Within AM05, Ti2V3Rh [R-3m, #166] (fixed Hf2V3Rh cell) is found to have an electronic DOS in a window of about ±0.2 eV centered on the Fermi energy of 0.715 states/eV per atom. Within MS-B86bl, ZrTeSe2 [Pm, #6] is found to have an electronic DOS in a window of about ±0.2 eV centered on the Fermi energy of 0.136 states/eV per atom. IrPdSi [P4/nmm] was studied in HSE12, where its electronic DOS in a window of about ±0.2 eV centered on the Fermi energy equals 0.434 states/eV per atom. Within r2SCAN+rVV10, Ca6Zn2N [Fm-3m, #225] (fixed Ca6Mg2N cell) (remark: doubtful) is found to have an electronic DOS in a window of about ±0.2 eV centered on the Fermi energy of 0.725 states/eV per atom. Within DFT-PBEsol, Hf2CoSi2 [C2/m, #12] (biaxial ε_∥ = +1.5%, (001) plane) is found to have an electronic DOS in a window of about ±0.2 eV centered on the Fermi energy of 0.650 states/eV per atom, an elastic strain energy of 7.499 meV atom⁻¹ and a mean in-plane stress (negative in compression) of 5.191 GPa. Within MN15-L, TiPtNi2Ge2 [P4mm, #99] is found to have an electronic DOS in a window of about ±0.2 eV centered on the Fermi energy of 0.991 states/eV per atom. TaCu [Cmcm] was studied in HSE03, where its electronic DOS in a window of about ±0.2 eV centered on the Fermi energy equals 0.573 states/eV per atom, its average Fermi velocity equals 4.086 10⁵ m/s, its G_H equals 48.20 GPa, its isotropic Young's modulus in the Voigt–Reuss–Hill (VRH) scheme equals 132.2 GPa, its Poisson's ratio ν_H in the Hill approximation equals 0.371 and its aggregate compressional wave velocity V_P equals 4.172 km/s. Sn3S [Pmm2, #25] (+3% equibiaxial strain in (001), other strain components zero) was studied in MVS (remark: doubtful: the k-mesh, or the interpolation on it, may be too coarse), where its electronic DOS in a window of about ±0.2 eV centered on the Fermi energy equals 0.310 states/eV per atom and its average Fermi velocity equals 8.565 10⁵ m/s.